Calculated properties

compound & space group & theory & theoretical max. energy gap near EF [eV] & theoretical ε(lowest unoccupied) − ε(highest occupied) [eV] & measured \\
\hline
α-PbO & P4/nmm & SCAN+rVV10 & 1.290 & 1.290 & band gap 1.9 eV (litharge (α, tetragonal)) \\
ordered MoSSe0.75Te0.25 & P1 & HSE06+D3(BJ) & 0.874 & 0.874 & - \\